Relaxed structures from a DFT study of these cases:
- an O vacancy with 2 La in place of 2 Hf beside it near the interface of amorphous HfO2 on amorphous SiO2
- an O vacancy near the interface of amorphous HfO2 on amorphous SiO2

They can include metastable forms and reference structures, such as a clean host or a free molecule. Learned potentials proposed many of the starting structures, and made any amorphous part.

A periodic cell (Hf38La2O149Si35, charge -2), relaxed in r2SCAN:
224
Lattice="11 0 0 0 11 0 0 0 24.3671" pbc="T T T"
Si 8.101 2.453 0.114
O 7.251 3.855 0.058
Hf 8.044 7.513 0.122
Hf 3.415 10.634 0.115
O 1.482 3.117 0.372
O 0.908 8.679 0.626
O 7.045 1.402 0.806
O 9.456 2.773 0.94
Hf 4.394 7.448 1.002
O 1.764 0.164 1.134
Hf 10.966 4.368 1.092
O 6.258 8.12 1.127
O 9.121 8.946 1.234
Hf 10.842 10.439 1.416
Hf 7.305 10.217 1.451
O 4.033 0.854 1.721
O 3.667 9.228 1.81
O 8.531 6.501 1.859
O 9.003 0.27 1.986
Hf 2.267 1.984 2.003
O 0.73 5.86 2.118
O 4.028 3.288 2.288
Hf 5.656 2.039 2.411
O 3.355 6.628 2.508
O 0.252 1.358 2.565
O 9.731 4.309 2.848
O 5.913 10.966 2.889
Hf 9.394 2.012 3.044
O 7.428 3.059 2.998
O 5.726 5.399 3.006
O 0.126 9.066 2.971
Hf 9.251 8.101 3.124
O 1.486 3.503 3.206
Hf 7.653 5.157 3.229
Hf 1.576 7.536 3.209
O 7.616 9.209 3.192
Hf 3.862 10.455 3.394
Hf 3.833 4.869 3.652
O 2.665 1.005 3.828
Hf 0.225 4.864 4.201
O 10.777 6.961 4.229
O 2.779 8.809 4.347
O 8.247 1.044 4.447
O 5.393 2.146 4.377
O 2.06 5.875 4.547
O 8.096 6.808 4.464
O 10.317 2.796 4.774
Hf 1.356 2.044 4.995
O 3.285 3.385 5.197
O 7.203 4.572 5.217
La 7.001 10.048 5.162
O 0.316 0.38 5.297
Hf 7.209 2.483 5.342
O 9.314 9.054 5.265
O 4.537 10.564 5.296
O 5.607 8.019 5.409
O 4.506 5.471 5.531
O 9.869 5.218 5.755
O 1.004 3.914 5.982
Hf 6.306 6.245 5.986
Hf 9.652 7.176 6.036
Hf 4.416 1.734 6.183
Hf 3.827 8.739 6.196
Hf 2.675 4.994 6.6
Hf 10.586 10.164 6.563
O 2.353 1.539 6.751
Hf 9.986 3.513 6.799
O 8.451 2.299 6.913
O 3.029 7.042 7.042
O 0.15 8.232 6.978
O 7.984 6.974 7.139
O 5.655 2.962 7.306
O 2.558 9.568 7.602
O 4.742 0.402 7.704
O 5.051 8.704 7.918
O 9.022 10.406 7.854
O 1.077 5.797 7.973
O 0.408 0.312 8.077
O 3.244 3.788 8.115
O 5.849 5.836 8.053
La 6.955 0.843 8.258
O 0.206 3.152 8.331
O 9.195 4.605 8.303
Hf 1.656 7.81 8.461
Hf 1.654 1.821 8.63
Hf 7.911 6.05 8.955
Hf 5.06 3.959 9.109
Hf 3.979 10.231 9.113
Hf 5.024 7.394 9.441
Hf 10.991 4.921 9.45
O 3.216 1.124 9.64
O 9.75 6.612 9.606
O 0.412 9.05 9.647
Hf 10.117 10.822 9.606
O 3.211 8.326 9.724
O 5.994 10.194 9.832
O 8.684 1.301 9.921
O 4.01 5.746 9.937
O 6.979 4.57 10.009
O 7.03 7.554 9.953
O 5.947 2.227 10.084
O 0.414 1.156 10.455
O 1.462 3.753 10.463
O 1.155 6.399 10.578
Hf 7.947 2.94 10.772
O 9.127 9.367 10.784
O 4.016 3.602 11.015
O 9.827 3.724 10.957
Hf 10.563 7.816 11.042
Hf 7.128 9.28 11.166
Hf 4.214 1.651 11.413
Hf 2.715 5.147 11.382
O 3.851 10.501 11.396
O 5.149 8.207 11.474
Hf 0.347 2.651 11.798
O 9.174 6.731 12.164
O 7.355 10.931 12.241
Si 4.217 9.236 12.318
O 2.418 1.838 12.382
O 7.722 2.513 12.639
O 0.389 8.162 12.794
O 5.358 1.509 13.007
O 1.014 4.266 13.024
Si 6.929 1.181 13.149
O 3.5 5.894 13.058
O 7.329 8.228 13.152
O 3 8.593 13.172
Si 8.497 7.118 13.533
O 5.256 9.729 13.511
O 0.247 1.722 13.594
Si 1.792 1.321 13.803
O 1.908 10.75 14.024
O 9.618 4.115 14.295
O 7.755 5.912 14.318
Si 0.087 7.672 14.29
Si 6.174 8.652 14.271
Si 0.212 4.556 14.408
Si 4.323 6.035 14.415
O 5.377 7.286 14.51
Si 2.342 9.291 14.482
O 5.082 4.61 14.639
O 0.391 6.137 14.633
O 9.496 7.882 14.574
O 7.376 0.889 14.678
O 2.667 2.047 14.945
Si 8.415 4.724 15.204
O 1.09 8.557 15.194
O 7.024 9.354 15.458
O 3.473 9.368 15.638
O 7.217 3.787 15.806
O 0.69 3.86 15.787
O 3.468 6.272 15.796
Si 7.65 10.835 15.835
Si 5.595 3.889 15.994
O 4.908 2.436 16.245
O 9.214 10.891 16.287
Si 3.361 1.978 16.393
O 9.197 5.355 16.471
O 0.323 1.427 16.859
O 3.114 0.531 17.047
Si 0.897 2.955 17.09
Si 3.382 9.956 17.132
O 6.853 0.293 17.155
Si 4.208 6.184 17.241
O 5.064 4.791 17.259
O 2.497 2.955 17.361
Si 10.033 0.643 17.473
O 5.332 7.328 17.483
O 4.782 9.815 17.842
Si 8.971 5.695 18.018
O 2.369 9.076 18.029
O 7.668 6.572 18.189
O 9.181 1.805 18.251
Si 6.187 10.373 18.278
O 0.167 3.504 18.433
O 3.098 6.472 18.388
O 10.245 6.509 18.559
Si 6.477 7.517 18.611
O 7.044 9.037 18.604
O 10.411 10.553 18.612
O 8.711 4.33 18.836
Si 9.724 3.105 19.064
Si 2.611 7.87 19.094
O 5.982 0.292 19.563
O 1.228 7.611 19.827
Si 10.691 7.199 19.944
O 5.954 7.095 20.083
Si 9.909 10.163 20.113
O 3.681 8.359 20.214
O 9.837 8.551 20.229
O 8.452 10.79 20.407
Si 7.08 0.592 20.687
O 7.304 2.18 20.702
O 9.788 2.872 20.672
O 10.515 6.122 21.139
Si 4.787 7.574 21.109
O 10.948 10.785 21.173
Si 8.443 2.917 21.582
O 4.043 6.283 21.731
O 7.936 4.402 21.947
O 6.418 0.112 22.056
O 5.472 8.621 22.152
O 1.115 1.738 22.47
Si 0.521 0.212 22.62
O 2.775 3.994 22.618
O 5.365 4.227 22.631
Si 10.725 6.465 22.72
O 1.135 7.319 22.726
Si 3.995 5.084 22.847
O 1.781 10.106 22.906
O 8.574 2.079 22.965
Si 6.216 9.815 22.968
Si 6.828 4.726 23.102
O 9.53 7.375 23.217
Si 2.211 2.622 23.303
O 6.843 6.265 23.475
Si 1.676 8.541 23.613
O 3.342 1.561 23.713
O 10.779 5.157 23.682
O 7.604 9.412 23.677
O 10.53 0.011 23.844
O 3.292 8.47 23.86
O 3.983 5.79 24.284
O 5.4 10.351 24.259

A periodic cell (Hf38La2O149Si35, charge -1, net moment 1 μB), relaxed in r2SCAN:
224
Lattice="11 0 0 0 11 0 0 0 24.3671" pbc="T T T"
O 7.245 3.884 0.031
Hf 8.123 7.599 0.015
Si 8.06 2.466 0.1
Hf 3.461 10.452 0.304
O 1.342 3.144 0.368
O 7.016 1.426 0.817
O 1.129 8.41 0.929
O 9.394 2.777 0.958
Hf 10.847 4.382 1.071
O 6.385 8.196 1.06
Hf 4.626 7.22 1.184
O 9.158 9.009 1.207
Hf 7.276 10.215 1.427
O 1.879 10.914 1.548
Hf 10.817 10.52 1.558
O 4.07 0.812 1.812
O 8.552 6.536 1.766
Hf 2.296 1.973 1.948
O 3.961 9.142 1.895
O 8.963 0.303 2.061
O 0.648 5.834 2.126
O 4.051 3.272 2.331
Hf 5.657 1.988 2.444
O 0.218 1.426 2.529
O 3.221 6.604 2.478
O 5.64 5.691 2.676
O 9.635 4.347 2.841
O 5.95 10.961 2.912
O 7.325 3.159 3.003
Hf 1.47 7.586 3.04
Hf 9.315 2.08 3.053
Hf 7.558 5.258 3.091
Hf 9.209 8.108 3.077
O 0.024 9.142 3.051
O 1.507 3.53 3.194
O 7.587 9.192 3.158
Hf 3.754 10.437 3.414
Hf 3.707 4.899 3.607
O 2.674 1.097 3.874
Hf 0.185 4.889 4.165
O 10.727 6.983 4.183
O 2.688 8.819 4.308
O 5.385 2.033 4.449
O 8.047 6.826 4.392
O 8.138 1.183 4.461
O 2.008 5.867 4.54
O 10.279 2.848 4.739
Hf 1.294 2.084 4.947
O 7.087 4.67 5.092
La 6.959 10.142 5.054
O 3.262 3.422 5.197
O 0.226 0.435 5.284
O 9.231 9.085 5.269
O 4.462 10.585 5.298
Hf 7.088 2.662 5.381
O 4.486 5.537 5.401
O 5.584 8.084 5.368
O 9.829 5.239 5.745
O 0.972 3.935 5.967
Hf 6.263 6.327 5.965
Hf 9.623 7.203 5.984
Hf 4.246 1.734 6.165
Hf 3.773 8.737 6.153
Hf 10.528 10.178 6.531
Hf 2.65 5.021 6.556
O 2.262 1.573 6.747
Hf 9.982 3.539 6.786
O 8.41 2.369 6.88
O 0.116 8.245 6.941
O 3.023 7.047 7.023
O 5.723 2.871 7.079
O 7.965 6.964 7.102
O 2.536 9.584 7.566
O 4.725 0.449 7.678
O 8.983 10.42 7.85
O 5.021 8.724 7.88
O 3.359 3.806 8.026
O 1.094 5.8 7.983
O 5.812 5.844 8.022
O 0.373 0.27 8.077
La 6.951 0.859 8.244
O 0.209 3.158 8.314
O 9.191 4.601 8.308
Hf 1.627 7.834 8.428
Hf 1.573 1.766 8.665
Hf 7.912 6.068 8.93
Hf 3.97 10.236 9.084
Hf 5.02 4.012 9.165
Hf 5 7.397 9.402
Hf 10.99 4.916 9.452
O 3.195 1.122 9.62
O 9.747 6.612 9.588
O 0.393 9.035 9.637
Hf 10.072 10.793 9.604
O 3.187 8.333 9.685
O 5.98 10.223 9.804
O 8.658 1.306 9.892
O 7.007 7.575 9.899
O 5.929 2.255 10.024
O 6.972 4.596 9.991
O 4.001 5.749 9.961
O 0.375 1.139 10.448
O 1.465 3.723 10.449
O 1.135 6.365 10.613
Hf 7.951 2.961 10.746
O 9.104 9.338 10.768
O 9.832 3.717 10.947
O 4.018 3.605 11.01
Hf 10.558 7.8 11.049
Hf 7.101 9.277 11.151
Hf 4.212 1.636 11.399
Hf 2.68 5.136 11.419
O 5.131 8.206 11.428
O 3.841 10.495 11.373
Hf 0.345 2.639 11.805
O 9.184 6.701 12.155
O 7.381 10.932 12.195
Si 4.212 9.229 12.297
O 2.421 1.83 12.366
O 7.731 2.513 12.604
O 0.391 8.167 12.788
O 5.384 1.491 12.969
O 1.021 4.261 13.011
Si 6.96 1.17 13.122
O 3.49 5.882 13.073
O 7.335 8.204 13.117
O 3.011 8.585 13.166
Si 8.505 7.101 13.522
O 5.284 9.716 13.463
O 0.262 1.709 13.591
Si 1.81 1.312 13.8
O 1.94 10.744 14.017
Si 6.188 8.638 14.245
O 9.629 4.12 14.293
O 7.761 5.904 14.315
Si 0.098 7.672 14.285
Si 0.222 4.555 14.408
Si 4.329 6.028 14.425
O 5.379 7.283 14.489
Si 2.365 9.284 14.485
O 7.446 0.86 14.636
O 5.089 4.605 14.64
O 0.412 6.136 14.62
O 9.504 7.871 14.558
O 2.688 2.048 14.929
Si 8.421 4.72 15.208
O 1.104 8.557 15.187
O 7.053 9.334 15.42
O 3.503 9.353 15.636
O 0.702 3.845 15.777
O 7.226 3.774 15.797
O 3.486 6.274 15.81
Si 7.681 10.811 15.814
Si 5.606 3.881 15.995
O 4.922 2.427 16.236
O 9.226 10.847 16.339
Si 3.377 1.968 16.383
O 9.191 5.351 16.481
O 0.329 1.41 16.858
O 3.128 0.516 17.022
O 6.829 0.272 17.094
Si 0.908 2.938 17.083
Si 3.402 9.944 17.132
O 5.079 4.782 17.262
Si 4.227 6.178 17.256
O 2.508 2.939 17.35
Si 10.054 0.625 17.507
O 5.356 7.317 17.5
O 4.784 9.812 17.881
Si 8.982 5.678 18.035
O 2.382 9.062 18.019
O 7.691 6.562 18.244
O 9.188 1.79 18.26
Si 6.208 10.369 18.256
O 0.181 3.491 18.425
O 3.114 6.466 18.401
O 10.276 6.471 18.564
Si 6.493 7.513 18.638
O 7.062 9.035 18.603
O 10.47 10.592 18.693
O 8.73 4.311 18.852
Si 9.747 3.087 19.069
Si 2.622 7.867 19.097
O 6.067 0.324 19.517
O 1.236 7.632 19.834
Si 10.706 7.195 19.933
O 5.952 7.099 20.109
O 3.676 8.349 20.233
O 9.817 8.527 20.193
Si 9.954 10.138 20.173
O 8.52 10.809 20.492
Si 7.126 0.61 20.677
O 7.351 2.198 20.694
O 9.844 2.847 20.679
Si 4.781 7.573 21.134
O 10.573 6.138 21.155
O 0.023 10.607 21.299
Si 8.494 2.912 21.581
O 4.038 6.29 21.791
O 8.023 4.41 21.938
O 6.38 0.151 22.012
O 5.461 8.646 22.157
O 1.245 1.609 22.459
O 5.441 4.249 22.539
Si 0.628 0.095 22.711
O 2.853 3.914 22.695
Si 10.749 6.497 22.728
Si 4.059 5.049 22.866
O 1.231 7.199 22.881
Si 6.207 9.858 22.935
O 8.579 2.072 22.973
Si 6.887 4.753 23.054
O 9.657 7.563 23.152
O 1.834 9.954 23.158
Si 2.17 2.598 23.383
O 6.938 6.294 23.429
O 7.625 9.488 23.609
O 10.611 5.193 23.688
Si 1.81 8.341 23.841
O 10.671 0.038 23.975
O 3.421 8.321 24.032
O 3.149 1.557 24.126
O 5.409 10.418 24.232
O 4.132 5.684 24.335

A periodic cell (Hf38La2O149Si35), relaxed in HSE06:
224
Lattice="11 0 0 0 11 0 0 0 24.3671" pbc="T T T"
Si 8.121 2.511 0.029
O 1.364 3.149 0.401
Hf 3.54 10.447 0.382
O 7.06 1.489 0.707
O 9.424 2.766 0.95
O 6.4 8.176 0.938
Hf 10.836 4.366 1.045
O 1.133 8.419 0.95
Hf 4.674 7.196 1.222
O 9.193 9.014 1.156
Hf 7.351 10.223 1.306
Hf 10.83 10.5 1.566
O 8.548 6.535 1.72
O 1.925 10.842 1.74
O 4.072 0.767 1.945
Hf 2.32 2.001 2.011
O 4.066 9.165 1.991
O 8.999 0.292 2.065
O 0.608 5.806 2.135
Hf 5.688 1.964 2.345
O 4.033 3.274 2.357
O 0.233 1.431 2.547
O 3.194 6.594 2.472
O 5.636 5.729 2.645
O 6.233 0.085 2.713
O 9.615 4.334 2.832
O 7.314 3.173 3.013
Hf 1.414 7.5 3.026
Hf 9.194 8.093 3.023
O 7.526 9.095 3.03
Hf 9.321 2.068 3.052
Hf 7.546 5.289 3.056
O 0.005 9.113 3.052
O 1.496 3.539 3.234
Hf 3.303 10.323 3.411
Hf 3.65 4.899 3.615
O 2.678 1.188 3.989
Hf 0.131 4.886 4.185
O 10.673 6.965 4.176
O 5.455 1.869 4.379
O 8.055 6.826 4.353
O 2.536 8.72 4.365
O 8.153 1.191 4.512
O 1.963 5.844 4.525
O 10.238 2.883 4.758
La 6.858 10.177 4.768
Hf 1.23 2.135 4.991
O 7.036 4.728 5.068
O 4.37 10.523 5.107
O 3.264 3.432 5.222
O 9.115 9.116 5.225
O 0.197 0.456 5.282
Hf 7.062 2.748 5.277
O 4.448 5.57 5.397
O 5.608 8.102 5.404
O 9.802 5.26 5.799
Hf 9.543 7.229 5.944
Hf 4.138 1.61 5.976
O 0.939 3.966 5.999
Hf 6.205 6.337 6.026
Hf 3.793 8.738 6.175
Hf 10.378 10.224 6.482
Hf 2.645 5.034 6.585
O 2.226 1.616 6.776
O 8.334 2.418 6.836
O 5.744 2.554 6.795
Hf 9.93 3.563 6.832
O 0.012 8.316 6.91
O 2.95 7.078 6.959
O 7.937 6.913 7.115
O 4.74 0.314 7.498
O 2.523 9.614 7.526
O 4.975 8.667 7.899
O 8.882 10.475 7.851
O 3.508 3.954 8.043
O 0.296 0.242 8.058
O 1.106 5.845 8.059
O 5.77 5.858 8.096
La 6.899 0.917 8.256
O 0.213 3.163 8.319
O 9.141 4.549 8.402
Hf 1.569 7.914 8.36
Hf 1.498 1.704 8.69
Hf 7.896 6.089 8.976
Hf 3.963 10.239 9.037
Hf 4.942 4.134 9.405
Hf 10.988 4.914 9.496
Hf 4.949 7.404 9.464
O 3.208 1.126 9.56
O 9.741 6.614 9.583
O 3.129 8.366 9.65
O 0.344 9.025 9.633
Hf 9.996 10.781 9.594
O 5.954 10.269 9.776
O 8.601 1.33 9.874
O 6.966 7.602 9.905
O 5.879 2.31 10.009
O 6.942 4.655 10.087
O 3.959 5.804 10.155
O 0.324 1.109 10.442
O 1.451 3.696 10.474
Hf 7.95 3.001 10.755
O 1.046 6.297 10.765
O 9.059 9.338 10.756
O 9.833 3.705 10.983
O 3.955 3.612 11.149
Hf 10.535 7.797 11.072
Hf 7.063 9.3 11.152
Hf 4.174 1.617 11.416
O 5.096 8.253 11.426
O 3.817 10.51 11.371
Hf 2.575 5.128 11.587
Hf 0.336 2.606 11.817
O 9.147 6.714 12.145
O 7.377 10.939 12.191
Si 4.181 9.26 12.316
O 2.376 1.769 12.379
O 7.721 2.514 12.592
O 0.341 8.205 12.811
O 5.384 1.485 12.943
O 1.028 4.239 13.024
Si 6.96 1.174 13.122
O 7.304 8.203 13.106
O 3.447 5.903 13.182
O 2.976 8.615 13.164
Si 8.472 7.097 13.517
O 5.269 9.728 13.464
O 0.237 1.742 13.623
Si 1.765 1.279 13.827
O 1.787 10.707 14.009
O 9.625 4.115 14.318
O 7.745 5.886 14.293
Si 0.06 7.666 14.295
Si 6.182 8.658 14.25
Si 0.212 4.543 14.42
Si 4.335 6.048 14.499
O 5.37 7.314 14.523
Si 2.299 9.281 14.486
O 7.461 0.868 14.628
O 0.39 6.125 14.579
O 9.468 7.852 14.562
O 5.108 4.632 14.684
O 2.707 1.95 14.938
Si 8.418 4.736 15.22
O 1.083 8.509 15.211
O 7.077 9.357 15.395
O 3.449 9.418 15.606
O 0.728 3.839 15.768
O 7.241 3.784 15.82
Si 7.733 10.817 15.798
O 3.52 6.279 15.891
Si 5.624 3.875 16.02
O 4.948 2.411 16.206
O 9.287 10.843 16.299
Si 3.413 1.943 16.388
O 9.181 5.414 16.471
O 0.387 1.395 16.843
O 6.922 0.259 17.106
O 3.187 0.525 17.103
Si 0.955 2.925 17.066
Si 3.437 9.947 17.123
O 2.551 2.949 17.317
O 5.091 4.732 17.308
Si 4.266 6.139 17.326
Si 10.104 0.615 17.481
O 5.413 7.252 17.564
O 4.87 9.765 17.752
Si 9.031 5.686 18.042
O 2.453 9.049 18.025
O 9.236 1.79 18.203
Si 6.255 10.34 18.227
O 7.756 6.558 18.344
O 0.239 3.477 18.405
O 3.153 6.442 18.462
O 10.333 6.465 18.568
O 7.092 9.015 18.627
Si 6.54 7.493 18.694
O 10.507 10.607 18.693
O 8.791 4.294 18.81
Si 9.8 3.071 19.021
Si 2.667 7.862 19.11
O 6.078 0.291 19.487
O 1.276 7.659 19.836
Si 10.754 7.207 19.929
O 5.996 7.095 20.165
O 3.718 8.345 20.244
O 9.87 8.54 20.189
Si 9.996 10.149 20.174
O 8.551 10.803 20.481
Si 7.144 0.587 20.637
O 9.889 2.811 20.625
O 7.379 2.171 20.659
O 10.642 6.16 21.16
Si 4.8 7.558 21.153
O 0.054 10.617 21.324
Si 8.537 2.895 21.51
O 8.063 4.396 21.83
O 4.055 6.276 21.809
O 6.382 0.137 21.967
O 5.433 8.641 22.187
O 1.343 1.599 22.476
O 5.497 4.247 22.521
Si 0.695 0.099 22.719
Si 10.819 6.516 22.727
O 2.936 3.882 22.767
O 8.663 2.103 22.923
Si 4.125 5.041 22.881
O 1.301 7.208 22.914
Si 6.216 9.856 22.896
Si 6.961 4.77 22.956
O 9.739 7.588 23.154
O 1.891 9.964 23.208
O 7.026 6.316 23.28
Si 2.216 2.589 23.439
O 7.651 9.487 23.532
O 10.658 5.209 23.68
Si 1.845 8.358 23.878
O 10.766 0.075 24.007
O 3.445 8.344 24.135
O 5.445 10.447 24.206
O 3.135 1.537 24.261
O 7.363 3.955 24.324
O 4.227 5.69 24.342
Hf 8.148 7.593 24.305

A periodic cell (Hf38La2O149Si35, charge -1, net moment 1 μB), relaxed in HSE06:
224
Lattice="11 0 0 0 11 0 0 0 24.3671" pbc="T T T"
O 7.225 3.844 0.039
Si 8.087 2.457 0.101
Hf 8.034 7.517 0.068
Hf 3.394 10.636 0.132
O 1.425 3.15 0.386
O 0.87 8.724 0.571
O 7.048 1.409 0.827
O 9.425 2.793 0.946
Hf 4.379 7.458 0.971
Hf 10.921 4.412 1.077
O 6.245 8.113 1.076
O 1.775 0.147 1.214
O 9.127 8.946 1.19
Hf 7.318 10.205 1.41
Hf 10.844 10.443 1.397
O 4.032 0.853 1.749
O 8.535 6.498 1.812
O 3.66 9.231 1.801
O 9.008 0.264 1.989
Hf 2.269 2.005 1.992
O 0.715 5.866 2.138
O 4.061 3.274 2.33
Hf 5.665 1.999 2.414
O 3.348 6.63 2.49
O 0.253 1.394 2.594
O 9.714 4.327 2.848
O 0.135 9.047 2.942
O 5.913 10.914 2.856
Hf 9.378 2.014 3.042
O 5.723 5.419 3.037
O 7.398 3.083 3.05
Hf 9.27 8.084 3.067
O 7.625 9.166 3.125
O 1.502 3.518 3.221
Hf 7.652 5.185 3.2
Hf 1.591 7.53 3.227
Hf 3.836 10.455 3.382
Hf 3.829 4.884 3.644
O 2.671 1.028 3.858
Hf 0.221 4.876 4.196
O 10.78 6.975 4.232
O 2.795 8.814 4.348
O 8.212 1.076 4.442
O 5.419 1.983 4.401
O 8.121 6.812 4.432
O 2.067 5.882 4.549
O 10.295 2.844 4.767
Hf 1.314 2.071 4.965
La 6.998 10.078 5.028
O 3.298 3.386 5.193
O 7.258 4.602 5.22
O 9.267 9.076 5.241
O 0.26 0.432 5.323
O 4.538 10.563 5.284
Hf 7.152 2.571 5.352
O 5.647 8.032 5.443
O 4.511 5.482 5.525
O 9.905 5.247 5.792
O 1.012 3.929 5.977
Hf 6.3 6.248 6.006
Hf 9.628 7.194 6.003
Hf 4.29 1.683 6.139
Hf 3.853 8.745 6.2
Hf 10.498 10.188 6.535
Hf 2.697 5.006 6.597
O 2.297 1.582 6.767
Hf 9.993 3.53 6.808
O 8.462 2.309 6.879
O 5.786 2.76 6.982
O 3.025 7.063 7.012
O 0.113 8.272 6.954
O 7.986 6.934 7.138
O 2.574 9.589 7.583
O 4.734 0.422 7.686
O 5.045 8.721 7.939
O 8.971 10.411 7.869
O 1.143 5.814 8.038
O 0.369 0.244 8.092
O 3.456 3.854 8.062
O 5.834 5.843 8.094
La 6.95 0.877 8.25
O 0.249 3.157 8.318
O 9.198 4.574 8.347
Hf 1.645 7.87 8.413
Hf 1.569 1.724 8.669
Hf 7.931 6.063 8.976
Hf 3.994 10.236 9.113
Hf 5.009 4.067 9.309
Hf 0.014 4.912 9.472
Hf 5.012 7.396 9.454
O 3.196 1.12 9.638
O 9.773 6.605 9.599
Hf 10.06 10.781 9.617
O 3.192 8.334 9.7
O 0.396 9.023 9.66
O 6.001 10.25 9.835
O 8.647 1.294 9.909
O 7.016 7.575 9.938
O 5.913 2.284 10.05
O 6.99 4.608 10.059
O 4.013 5.768 10.075
O 0.368 1.131 10.456
O 1.474 3.724 10.481
O 1.112 6.333 10.701
Hf 7.96 2.954 10.769
O 9.11 9.342 10.788
O 9.841 3.704 10.965
O 4 3.615 11.1
Hf 10.566 7.793 11.07
Hf 7.11 9.289 11.173
Hf 4.189 1.637 11.429
O 3.846 10.503 11.396
Hf 2.644 5.143 11.514
O 5.136 8.233 11.453
Hf 0.353 2.632 11.811
O 9.164 6.717 12.157
Si 4.209 9.243 12.326
O 7.395 10.916 12.256
O 2.401 1.81 12.408
O 7.733 2.5 12.618
O 0.371 8.163 12.822
O 5.384 1.488 12.967
O 1.033 4.261 13.031
Si 6.954 1.171 13.145
O 3.485 5.907 13.14
O 7.319 8.202 13.14
O 2.991 8.608 13.169
Si 8.484 7.091 13.527
O 5.27 9.721 13.495
O 0.235 1.764 13.621
Si 1.756 1.288 13.825
O 1.753 10.706 13.948
O 9.627 4.106 14.311
O 7.748 5.877 14.293
Si 0.069 7.651 14.309
Si 6.189 8.657 14.272
Si 0.215 4.539 14.424
Si 4.34 6.046 14.478
O 5.381 7.308 14.545
Si 2.279 9.297 14.46
O 0.392 6.118 14.626
O 9.477 7.844 14.576
O 7.388 0.903 14.676
O 5.099 4.623 14.676
O 2.677 1.914 14.98
Si 8.415 4.718 15.21
O 1.081 8.521 15.212
O 7.064 9.371 15.426
O 3.409 9.486 15.592
O 0.708 3.844 15.791
O 7.228 3.777 15.816
Si 7.697 10.841 15.819
O 3.503 6.274 15.862
Si 5.609 3.872 16.015
O 4.92 2.417 16.227
O 9.266 10.904 16.248
Si 3.385 1.95 16.425
O 9.183 5.382 16.463
O 0.365 1.419 16.863
Si 0.927 2.946 17.099
Si 3.408 9.966 17.12
O 6.935 0.272 17.164
O 3.166 0.546 17.174
O 2.526 2.969 17.344
O 5.077 4.741 17.296
Si 4.242 6.143 17.301
Si 10.063 0.644 17.456
O 5.381 7.262 17.542
O 4.864 9.761 17.686
Si 9.013 5.696 18.022
O 2.435 9.053 18.018
O 9.214 1.807 18.225
Si 6.216 10.339 18.241
O 7.728 6.57 18.272
O 0.207 3.481 18.45
O 3.13 6.444 18.438
O 10.303 6.504 18.533
O 7.057 9.015 18.628
O 10.42 10.558 18.603
Si 6.516 7.492 18.664
O 8.763 4.324 18.822
Si 9.755 3.09 19.059
Si 2.648 7.86 19.099
O 5.961 0.257 19.519
O 1.258 7.631 19.82
Si 10.725 7.208 19.916
O 5.99 7.085 20.136
Si 9.91 10.165 20.096
O 3.719 8.363 20.211
O 9.866 8.555 20.202
O 8.443 10.773 20.382
Si 7.059 0.559 20.644
O 7.287 2.145 20.682
O 9.774 2.841 20.666
O 10.534 6.133 21.112
Si 4.796 7.563 21.12
O 10.928 10.798 21.175
Si 8.421 2.883 21.561
O 4.028 6.281 21.725
O 7.913 4.366 21.922
O 6.386 0.081 22.007
O 5.455 8.593 22.194
O 1.125 1.766 22.448
Si 0.523 0.246 22.601
O 2.758 4.008 22.637
O 5.346 4.222 22.617
Si 10.713 6.502 22.685
O 1.118 7.359 22.695
Si 3.987 5.088 22.839
O 1.789 10.148 22.895
O 8.55 2.066 22.96
Si 6.189 9.818 22.955
Si 6.815 4.706 23.074
O 9.507 7.41 23.152
Si 2.174 2.656 23.325
O 6.858 6.24 23.449
Si 1.655 8.577 23.577
O 10.757 5.219 23.682
O 7.582 9.434 23.669
O 10.562 0.073 23.849
O 3.275 1.609 23.834
O 3.263 8.492 23.859
O 5.376 10.38 24.235
O 3.988 5.797 24.272
